Calculated properties

## InBPSb (P3m1, No. 156)
LAK results
near-Fermi-level density of states (DOS, window half-width ≈ 0.4 eV): 0.306 states/eV per atom

## TiMoCoNi intermetallic (F$\bar{4}$3m, No. 216)
GGA-PBE results
minimum optical phonon frequency ω$_{min}$ at the Γ point (imaginary modes negative): 165.7 cm⁻¹

## As$_2$OSe$_2$ (P4/nmm, No. 129)
PBE+D3(BJ) results
formation energy per atom: -0.28 eV atom⁻¹

## ZrMnSn$_2$ intermetallic (Pmm2, No. 25), FM
GGA-PBEsol results
cell volume per atom: 20.1 Å^3/atom

## yttrium scandium aluminum oxide (YScAl$_2$O$_6$) (P$\bar{3}$m1, No. 164)
mBJ results
remark: doubtful
m$_e$*: 2.27 m_0

## LiC (Immm), +1.2% biaxial strain in the (001) plane
GGA-PBEsol results
minimum optical phonon frequency ω$_{min}$ at the Γ point (imaginary modes negative): 295.6 cm⁻¹
mean electronic dielectric constant ε$_∞$: 3.401
zero-frequency electronic refractive index (directional average): 1.844

## lead cadmium tin sulfide (PbCdSn$_2$S$_4$) (C2/m, No. 12), under biaxial strain of -1.5% in the (100) plane
LDA results
theoretical lowest direct bandgap: 0.384 eV

## 15R-ZnS, initial symmetry R3m, configuration 2
LDA results
remark: doubtful: it includes the strain energy of another functional's geometry
formation energy per atom: -0.88 eV atom⁻¹
experiment: ZnS (sphalerite, F-43m): formation enthalpy -201 kJ/mol (298 K)

## indium manganese oxide (InMnO$_3$) (P6$_3$/mmc, No. 194), under biaxial strain of -1.6% in the (0001) plane
GGA-PBEsol results
remark: not the ground state
magnetization M: 0.73 Bohr magnetons per atom

## lanthanum manganese aluminum carbide (La$_3$Mn$_3$Al$_2$C$_2$) (P$\bar{4}$m2, No. 115), under an applied pressure of 12 GPa
r²SCAN results
magnetization M: 0.88 Bohr magnetons per atom

## Li2O (Fm-3m), +3.6% biaxial strain in the (110) plane
r²SCAN results
remark: doubtful
minimum optical phonon frequency ω$_{min}$ at the Γ point (imaginary modes negative): 401.7 cm⁻¹

## nickel tin antimonide (Ni$_3$Sn$_2$Sb$_2$) (Cm, No. 8), under biaxial strain of +1% in the (001) plane
LDA results
d$_{max}$ from Sn to its first coordination shell: 2.956 Å
strain along the (001) plane normal: -0.964 %